First-principles data

| crystal | symmetry | system | method | result |
|---|---|---|---|---|
| tetragonal AgPt₃La₂Si₄ | P-4m2 | Ge-for-Si substitution (site 1 of 3), 25% Ge substitution | r2SCAN+SOC | density of states N(E) averaged over approximately EF ± 0.4 eV 0.420 states/eV per atom |
| MoNi2 | P6/mmm | (10-10) surface, 10.5 Å film | PBEsol | surface energy 3.02 J/m² |